Computed values

1. [Ru(SO4)(OH)(H2O)4]- in aqueous media, octahedral, singlet, ligand bound by 1 sulfuryl O; ligand, in any protonation state: sulfate: B3LYP-D4/C-PCM with no outer waters Ru–O(sulphuryl) bond length 2.143 Å, length of the Ru–O(H) bond 2.076 Å, minimum Ru–O(H2O) bond distance 2.148 Å, longest Ru–OH2 bond length 2.215 Å